Calculated properties

HSE06 on r2SCAN geometries run on amorphous InGaZnO₄ (a-InGaZnO₄), O atom (bonded to 1 Ga and 3 Zn; 2.85 Å from the defect) at an O vacancy (charge +2; the missing O was bonded to 3 In and 1 Ga; nearest metals In at 2.2 Å, Ga at 2.4 Å, In at 2.4 Å, In at 2.6 Å and Ga at 3.4 Å) (remark: such values missed their lab check; a learned potential made the glass) finished: ¹⁷O QCC (C_Q) = -4.56 MHz
PBEsol (partly with r2SCAN force constants) + T-matrix and Boltzmann transport run on cubic gallium(III) phosphide, Zr_{Ga} defect, charge +1, no free-carrier scattering, 1e20 defects/cm³ (remark: the same calculation in r2SCAN missed its lab check on dopants that give free carriers; the defect's scattering is probably a little low; from a small supercell, whose images affect the defect strongly) finished: lattice contribution to thermal conductivity at 300 K including boundary scattering with Lb = 20 nm = 5.88 W m-1 K-1, lattice contribution to thermal conductivity at 300 K including boundary scattering with Lb = 100 nm = 11.6 W m-1 K-1, lattice contribution to thermal conductivity at 300 K including boundary scattering with Lb = 1000 nm = 20.3 W m-1 K-1
DFT (PBEsol) run on wurtzite GaN with In on 33.3% of the cation sites, (0001) film at +1% biaxial strain, one quasi-random Ga32In16N48 cell (remark: not checked against measurements) finished: open-circuit longitudinal sound velocity along the c axis = 6.89 km/s
r2SCAN+rVV10 run on clean (110) facet of W, reaction HfCl4 → HfCl3* + Cl*, 1.13 nm² cell (remark: this method missed its lab check on barriers) finished: activation energy from the adsorbed state = 0.07 eV, ΔE‡ relative to the separated reactants = -3.02 eV
DFT (r2SCAN) run on polar orthorhombic (Pca21) ZrO2 with Ti on 6.25% of the cation sites, (001) film at -3% biaxial strain, one quasi-random Zr30Ti2O64 cell, uniform polarization reversal through the tetragonal structure (remark: not checked against measurements) finished: polarization reversal barrier = 53.6 meV per formula unit, energy of the switched state referenced to the as-built state, dopants staying on the same sites = 2.7 meV per formula unit, Ps along c (ΔP/2) = 63.7 μC cm⁻²
ωB97M-V/SMD//B3LYP-D4 with no outer waters run on [Cu(C₂F₃O₂)(H₂O)₃](aq), distorted tetrahedral, singlet, ligand bound by 1 carboxyl O; ligand, in any protonation state: trifluoroacetate finished: Cu charge in Knizia's intrinsic atomic orbital scheme = 0.74 e, intrinsic atomic orbital charge on the trifluoroacetate ligand = -0.82 e, mean IAO partial charge on the H₂O ligands = 0.03 e, partial charge on the most positive H atom from intrinsic atomic orbital analysis = 0.432 e
RPBE//rev-vdW-DF2 run on BHCl₂(ads) → BCl₂(ads) + H(ads) on the Cu(111) surface finished: apparent activation barrier, referenced to the gas-phase reactant = 0.80 eV
B3LYP-D4/C-PCM run on wet-etch step in which H₃PO₄ in water breaks the Si-O bond of the SiO₂ cluster model SiF₃-OSi(OH)₂F, 3 further explicit waters, etchant at 1 mol/L, associative path (remark: this method missed its lab check) finished: ΔG at 25 °C from the lower to the upper of the two points defining the ωB97M-V barrier = 44.6 kJ/mol